At the HSE06 level, monoclinic PtZrSe3Te (Pm, No. 6) (on the lattice of HfZrSe3Te) (remark: doubtful) shows a calculated VBM–CBM gap of 0.40 eV.
At the HSE06 level, LaCo2SiN (Cmcm) shows a calculated VBM–CBM gap of 0.00 eV.
At the HSE06 level, cubic ErAuAg4 (F-43m, No. 216) (remark: not the ground state) shows a calculated VBM–CBM gap of 0.00 eV.
At the HSE06+D3 level, monoclinic HfSnS4 (C2/m, No. 12) (+3% biaxial strain in the (100) plane, other dimensions held) shows a calculated VBM–CBM gap of 0.99 eV.
According to r2SCAN, trigonal TiIrCuAl5 (P3m1, No. 156) (+3% biaxial strain in the (0001) plane, other dimensions held) has a calculated VBM–CBM gap of 0.00 eV.
According to HSE06, orthorhombic Cs4Au2PBi (Amm2, No. 38) has a calculated VBM–CBM gap of 1.51 eV.
According to evGW@r²SCAN, monoclinic Pb4Cd2TeSSe4 (C2, No. 5) (+1.6% biaxial strain in the (100) plane) has a calculated VBM–CBM gap of 0.97 eV.
According to LDA, monoclinic Nb2MoO8 (C2/m, No. 12) has a calculated VBM–CBM gap of 0.00 eV.